formula, space group, case, theory, energy relative to the unstrained cell [meV/atom], "mean in-plane stress, positive in tension [GPa]"
orthorhombic strontium bismuth oxide Sr₂Bi₂O₇, No. 74, (010)-plane biaxial strain: +0.5%, GGA-PBEsol, 0.440, 0.927